formula; case; functional; remark; ΔE_seg for the lowest-energy segregation site, bulk NiSi2 substitutional reference (negative = attractive) [eV]
titanium substituted for silicon at the Σ11 (113)[1-10] symmetrical tilt grain boundary in fluorite-structured NiSi2; one solute atom per 0.72 nm²; GGA-PBEsol; not checked against measurements; -1.24